First-principles data

formula; symmetry; case; method; remark; surface energy per unit area [J/m²]
tetragonal WFePt2(100) slab; No. 139; 5.7 Å thick film; DFT (PBEsol); -; 2.93
tetragonal NiAgAl2(110) slab; No. 123; 12.3 Å thick film; HSE06 hybrid DFT; doubtful: it includes the strain energy of another functional's geometry; 1.26
ZrFe4Si2; P42/mnm; (100) surface, 6.8 Å film; PET-OMat-S (machine-learned potential); -; 2.52
ScO2; C2/m; (010) surface, 5.0 Å film; HSE06 hybrid DFT; -; 1.54
monoclinic Co5Ni2(001) slab; No. 12; 10.8 Å thick film; EAM (force field); -; 3.12
tetragonal Y8Al(100) slab; No. 139; 10.4 Å thick film; SCAN+rVV10; doubtful: it includes the strain energy of another functional's geometry; 1.17
hexagonal Sc2Se(10-10) slab; No. 194; 9.2 Å thick film; DFT-LDA; doubtful: it includes the strain energy of another functional's geometry; 1.26
LaBS3; P21/m; (100) surface, 20.1 Å film; HSE06 hybrid DFT; -; 0.19
tetragonal MgTl2SiTe4(100) slab; No. 121; 12.5 Å thick film; HSE06 hybrid DFT; -; 0.13
orthorhombic NbVSi(001) slab; No. 62; 7.9 Å thick film; r2SCAN meta-GGA; -; 2.94
tetragonal RbCaCl3(100) slab; No. 140; 7.4 Å thick film; r2SCAN meta-GGA; -; 0.28
rhombohedral Na5HCl4(11-20) slab; No. 166; 7.8 Å thick film; PBEsol+D3; doubtful: it includes the strain energy of another functional's geometry; 0.53